At the transition-state theory on optB88-vdW//r2SCAN+rVV10 level, the reaction O-H* + Hf(NMe2)4 → O-Hf(NMe2)3* + HNMe2 (Hf(NMe2)4 = tetrakis(dimethylamido)hafnium) at a full inhibitor layer of benzotriazole (bound by benzotriazole + OH* → C6H4N3* + H2O; 4.2 per nm²), less one molecule per cell, on non-crystalline HfO$_2$ with 6.7 surface OH groups per square nanometer (A = 1.19 nm², P = 10 Pa) (remark: not checked against measurements; a lower path may exist; a surface atom is drawn up, over an unknown barrier; an unconfirmed saddle; one patch of a glass that a learned potential made; with estimated vibrations) shows a log10 of the surface reaction rate constant relative to the adsorbed state, k in s⁻¹, T = 250 °C of -11.4. At the transition-state theory on HSE06-D3(BJ)//r2SCAN+rVV10 level, the reaction Ru(tmm)(CO)3 → Ru(tmm)(CO)2* + CO (Ru(tmm)(CO)3 = tricarbonyl(trimethylenemethane)ruthenium) at a full inhibitor layer of phenol (bound by phenol + OH* → C6H5O* + H2O; 4.1 per nm²), less one molecule per cell, on non-crystalline SiO$_2$ with 4.1 surface OH groups per square nanometer (A = 1.45 nm², P = 10 Pa) (remark: not checked against measurements; from a constrained structure, not a true saddle; one patch of a glass that a learned potential made; the constraint may raise the top; the slab has a lower form; with estimated vibrations) shows a log10 of the surface reaction rate constant relative to the adsorbed state, k in s⁻¹, T = 250 °C of -15.6. According to transition-state theory on r2SCAN+rVV10, the reaction Ru(acac)(CO)2* + H2 → RuH(CO)2* + Hacac on hydroxylated monoclinic ZrO2(-111), with 4.5 bridging OH per nm², carrying the product of Ru(acac)2(CO)2 → Ru(acac)(CO)2* + acac* (A = 1.33 nm², P = 10 Pa) (remark: not checked against measurements; a higher saddle may lie on the way; the precursor's own reaction is doubtful) has an activation energy for reaction out of the adsorbed state from the Arrhenius equation at 250 °C of 1.33 eV, a lg(A/s⁻¹) for the forward reaction of the adsorbed reactant, T = 250 °C of 10.3, a log10 of the surface reaction rate constant relative to the adsorbed state, k in s⁻¹, T = 250 °C of -2.5, a log10 of the rate constant of the reverse reaction in s⁻¹ at 250 °C of 12.9 and a log10 of the probability of reaction per gas-surface collision at 250 °C of -15.3. At the r2SCAN+rVV10 level, the reaction Ru(tmm)(CO)3 → Ru(tmm)(CO)2* + CO* (Ru(tmm)(CO)3 = tricarbonyl(trimethylenemethane)ruthenium) at a full inhibitor layer of iodoethane (bound by EtI → C2H5* + I*; 1.7 per nm²) on bare TiN(100) (1.78 nm² cell) (remark: an unconfirmed saddle) shows a reacting Ru-C distance at the transition state of 2.42 Å and a reacting C-Ti distance at the transition state of 2.25 Å. At the transition-state theory on r2SCAN+rVV10 level, the reaction [C2H3O2]* + CoCp(CO)2 → [C2H3O2]Co(C5H5)(CO)* + CO (CoCp(CO)2 = dicarbonyl(cyclopentadienyl)cobalt) at a full inhibitor layer of acetic acid (bound by AcOH → C2H3O2* + ½ H2; 7.6 per nm²), less one molecule per cell, on clean Ru(0001) surface (A = 1.57 nm², P = 10 Pa) (remark: not checked against measurements; its electronic state is in doubt; with estimated vibrations) shows a lg(A/s⁻¹) for the forward reaction of the adsorbed reactant, T = 250 °C of 11.6. At the transition-state theory on r2SCAN+rVV10 level, the reaction SiMe3(NMe2) → SiMe3* + NMe2* (SiMe3(NMe2) = (dimethylamino)trimethylsilane) on hydroxylated (0001) surface of wurtzite ZnO with 5.6 bridging OH groups per nm² (A = 1.08 nm², P = 10 Pa) (remark: this method missed its lab check on sticking probabilities; a lower path may exist; an unconfirmed saddle; other bonds change too; the polar slab has an unscreened field; the saddle may be that of another motion; with estimated vibrations) shows a log10 of the rate constant of the reverse reaction in s⁻¹ at 250 °C of -3.0. According to r2SCAN+rVV10, the reaction MoO2Cl2 → MoOCl2* + O* on W(110)-(2×1)-O (0.5 ML, threefold hollow sites) (1.13 nm² surface unit cell) (remark: this method missed its lab check on barriers; a higher saddle may lie on the way; a structure isn't fully relaxed; the path was followed in a higher electronic state) has an E$_{TS}$ relative to the separated reactants of -2.23 eV. According to transition-state theory on rev-vdW-DF2//r2SCAN+rVV10, the reaction [O]* + Mo(cht)(CO)3 → [O]Mo(cht)(CO)2* + CO (Mo(cht)(CO)3 = tricarbonyl(cycloheptatriene)molybdenum) at a full inhibitor layer of acetic acid (bound by AcOH → C2H3O* + O* + ½ H2; 3.9 per nm²) on bare Mo(110) (1.54 nm² cell, gas at 10 Pa) (remark: not checked against measurements; from a constrained structure, not a true saddle; with estimated vibrations) has an activation energy for reaction out of the adsorbed state from the Arrhenius equation at 250 °C of 1.18 eV, a log10 of the surface reaction rate constant relative to the adsorbed state, k in s⁻¹, T = 250 °C of -1.7 and a log10 of the probability of reaction per gas-surface collision at 250 °C of -14.7. At the transition-state theory on rev-vdW-DF2//r2SCAN+rVV10 level, the reaction Ru(chd)(CO)3 → Ru(chd)(CO)2* + CO* (Ru(chd)(CO)3 = tricarbonyl(1,3-cyclohexadiene)ruthenium) at a full inhibitor layer of pyridine (bound by pyridine → C5H4N* + ½ H2; 4.7 per nm²), less one molecule per cell, on bare Cu(111) (1.48 nm² cell, gas at 10 Pa) (remark: not checked against measurements; an unconfirmed saddle; the inhibitors move aside, over an unknown barrier; with estimated vibrations) shows an activation energy for reaction out of the adsorbed state from the Arrhenius equation at 250 °C of 1.80 eV, a log10 of the surface reaction rate constant relative to the adsorbed state, k in s⁻¹, T = 250 °C of -4.9, a log10 of the rate constant of the reverse reaction in s⁻¹ at 250 °C of 12.2 and a log10(forward TOF / s⁻¹) at 250 °C, without the back reaction of -14.4. According to r2SCAN+rVV10, the reaction Ru(EtCp)2 → C14H17Ru* + H* (by C-H scission; Ru(EtCp)2 = bis(ethylcyclopentadienyl)ruthenium) at a full inhibitor layer of butylphosphonic acid (bound by BuPO3H2 + OH* → PC4H10O3* + H2O; 3.4 per nm²), less one molecule per cell, on amorphous MoO$_3$ slab with a surface OH density of 4.1 per nm², modeling the native oxide on molybdenum (1.46 nm² surface unit cell) (remark: not checked against measurements; its electronic state is in doubt; may be too low, as electrons probably enter the slab's coarsely sampled conduction band; one patch of a glass that a learned potential made; the reference layer relaxed to a lower form) has an E(adsorbed products) − E(separated reactants) of 0.04 eV. According to transition-state theory on rev-vdW-DF2//r2SCAN+rVV10, the reaction N-H* + Ru(EtCp)2 → N-Ru(EtCp)* + EtCpH (Ru(EtCp)2 = bis(ethylcyclopentadienyl)ruthenium) on β-Si$_3$N$_4$(0001) with 6.0 Si-H/nm² and 6.0 NH/nm² (A = 1.50 nm², P = 10 Pa) (remark: this method missed its lab check on sticking probabilities; other bonds change too; with estimated vibrations) has a log10 of the net turnover frequency in s⁻¹ at 150 °C, neglecting competing reactions of -28.3, a log10 of the net turnover frequency in s⁻¹ at 250 °C, neglecting competing reactions of -23.1, a log10 of the net turnover frequency in s⁻¹ at 350 °C, neglecting competing reactions of -19.5 and a log10 of the net turnover frequency in s⁻¹ at 450 °C, neglecting competing reactions of -16.9. According to r2SCAN+rVV10, the reaction HfCl4 → HfCl3* + Cl* at a full inhibitor layer of aniline (bound by aniline → aniline*; 1.3 per nm²), less one molecule per cell, on clean Ir(111) surface (1.59 nm² surface unit cell) has a Bader charge of the reacting Ir atom at the transition state of 0.02 e, a Bader charge of the reacting Hf atom at the transition state of 2.23 e and a Bader charge of the reacting Cl atom at the transition state of -0.49 e. At the HSE06-D3(BJ)//r2SCAN+rVV10 level, the reaction Si-H* + Ru(tmm)(CO)3 → Si-Ru(CO)3(tmm·H)* (Ru(tmm)(CO)3 = tricarbonyl(trimethylenemethane)ruthenium) on Si(100)-(2×1) with one Si–NH$_2$ and one Si–H per dimer and all Si–NH$_2$ sites along the same edge of the row (1.18 nm² surface unit cell) (remark: not checked against measurements) shows an E(adsorbed products) − E(separated reactants) of -0.67 eV. At the transition-state theory on rev-vdW-DF2//r2SCAN+rVV10 level, the reaction Mo(C6H6)2 → C12H11Mo* + H* (by C-H scission, on the surface's metal atoms) on bare cubic-phase TaN(100) with a distortion (A = 1.54 nm², P = 10 Pa) (remark: this method missed its lab check on sticking probabilities; a lower, reacted state exists; a structure isn't fully relaxed; its electronic state is in doubt; the ideal slab's distortion is peculiar to this cell; the saddle may be that of another motion; with estimated vibrations) shows a log10 of the net turnover frequency in s⁻¹ at 150 °C, neglecting competing reactions of -10.7, a log10 of the net turnover frequency in s⁻¹ at 250 °C, neglecting competing reactions of -8.9, a log10 of the net turnover frequency in s⁻¹ at 350 °C, neglecting competing reactions of -7.5 and a log10 of the net turnover frequency in s⁻¹ at 450 °C, neglecting competing reactions of -6.6.